DFT results

| crystal | symmetry | case | measured | functional | remark | result |
|---|---|---|---|---|---|---|
| ZrOSe | R-3m, No. 166 | treated as non-magnetic | - | r2SCAN+rVV10 | - | computed Eg^dir 1.74 eV |
| copper hafnium oxide (Cu2HfO3) | C2, No. 5 | - | - | DFT (r2SCAN) | - | computed Eg^dir 0.54 eV |
| copper magnesium vanadium oxide (CuMg4V2O10) | P1, No. 1 | - | - | hybrid DFT (HSE06) | - | computed Eg^dir 2.92 eV; mass density 3.80 g/cc; formation energy with respect to competing phases 63 meV/atom |
| NiAs-type NiS | - | - | - | DFT (r2SCAN) | - | computed Eg^dir 0.99 eV |
| wurtzite AlN | P63mc | - | band gap 6.2 eV (2H, direct) | DFT (r2SCAN) | - | computed Eg^dir 4.88 eV |
| B46C13 | P1 | - | - | hybrid DFT (HSE06) | - | computed Eg^dir 3.90 eV |
| GeNbO4 | I41md, No. 109 | - | - | DFT (r2SCAN) | - | computed Eg^dir 1.05 eV; computed band gap in the presence of spin-orbit coupling 1.02 eV |
| lanthanum iron oxide (La4Fe6O15) | Cm, No. 8 | - | - | hybrid DFT (HSE06) | - | computed Eg^dir 3.26 eV |
| GeO2 | Pa-3 | - | GeO2 (rutile, P42/mnm): optical gap 5.35 eV (direct-allowed transition), density 6.2777 g/cm³ (298 K, X-ray density) | hybrid DFT (HSE06) | - | computed Eg^dir 3.19 eV; mass density 6.77 g/cc; formation energy with respect to competing phases 249 meV/atom |
| ScGa3N4 | Pmn21 | - | - | DFT (r2SCAN) | - | computed Eg^dir 3.00 eV |
| FeSe | I-4m2 | - | - | DFT (r2SCAN) | - | computed Eg^dir 0.66 eV |
| strontium ruthenium oxide (Sr7Ru2O12) | R32, No. 155 | - | - | hybrid DFT (HSE06) | - | computed Eg^dir 2.94 eV |
| SrMnO2(SO4) | Pnma, No. 62 | - | - | r2SCAN+U | - | computed Eg^dir 2.10 eV |
| thulium scandium sulfide (TmScS3) | Pnma, No. 62 | - | - | hybrid DFT (HSE06) | 4f levels left out | computed Eg^dir 2.96 eV |
| scandium gallium oxide (ScGa3O6) | P-1, No. 2 | - | - | DFT (r2SCAN) | - | computed Eg^dir 3.63 eV |
| Ca4GeSi4O14·5H2O | P1, No. 1 | - | - | hybrid DFT (HSE06) | - | computed Eg^dir 5.81 eV |
| indium telluride (In2Te3) | P6122, No. 178 | - | In2Te3 (F-43m): smallest direct gap 1.14 eV (298 K), band gap 1.2 eV; In2Te3 (β, sphalerite, F-43m): density 5.73 g/cm³ | r2SCANh | - | computed Eg^dir 1.63 eV; computed band gap in the presence of spin-orbit coupling 1.45 eV; mass density 5.42 g/cc; formation energy with respect to competing phases 21 meV/atom |
| InGa2AlO6 | Pna21 | - | - | DFT (r2SCAN) | - | computed Eg^dir 3.14 eV |
| BaCaS2 | P4/n | - | - | DFT (r2SCAN) | - | computed Eg^dir 2.44 eV |
| zinc indium hafnium nitride (ZnInHfN3) | Cmc21, No. 36 | - | - | DFT (r2SCAN) | - | computed Eg^dir 0.89 eV |
| NaSnSiN3 | Cc | no spin | - | r2SCAN+rVV10 | - | computed Eg^dir 2.82 eV |
| CsP2N3F2 | P4332, No. 212 | - | - | HSEsol | - | computed Eg^dir 5.24 eV; mass density 3.30 g/cc; formation energy with respect to competing phases 27 meV/atom |
| Ag3(HSeO4)(SeO4) | P1, No. 1 | - | - | hybrid DFT (HSE06) | - | computed Eg^dir 2.96 eV |
| CeSiC2 | I-42d, No. 122 | - | - | hybrid DFT (HSE06) | - | computed Eg^dir 0.61 eV; mass density 6.14 g/cc; formation energy with respect to competing phases 517 meV/atom |